Simulation summary

| compound | symmetry | case | functional | remark | result |
|---|---|---|---|---|---|
| ZnCd4Se4S | P1 | - | PBEsol | - | harmonic mean of the directional hole effective masses 0.176 m_0; mixing energy relative to Cd4ZnS5 and Cd4ZnSe5 in the I-4 structure 1.957 meV atom⁻¹ |
| Ni4Y2GeSb3 | P-4m2 | As on the Sb site (As_{Sb}) (4-fold site), 1 in every 12 substituted | r²SCAN+SOC | doubtful: it includes the strain energy of another functional's geometry | substitution energy -0.75 eV |
| Mg6In2N | Fm-3m | (111) surface, 10.2 Å film | r2SCAN | - | work function 3.83 eV |
| WPt3 | P63/mmc | Ta substituting for W, 1 in 6 | MS1 | doubtful: it includes the strain energy of another functional's geometry | substitution energy -2.03 eV |
| PbCa2Ba | Cmcm | - | PBEsol | - | average volume per atom 39.0 Å³ per atom |
| Pt3CaB | P-6m2 | neutral Pt-on-B antisite (Pt_{B}), 30-atom host supercell | HSE06 | - | density of states within about 0.4 eV of the Fermi energy 0.239 states/eV per atom |
| GeSi6C | Amm2 | neutral Si monovacancy (V_{Si}) (next to 1 C), 64-atom supercell, referenced to the pure elements | mBEEF | doubtful: it includes the strain energy of another functional's geometry | E_form 2.57 eV |
| Ga6PAs4Sb | Cm | neutral interstitial Ga (Ga_{i}), 36-atom host supercell | TM | - | calculated width of the largest electronic gap close to E_F 0.353 eV; calculated ε(lowest unoccupied) − ε(highest occupied) 0.000 eV |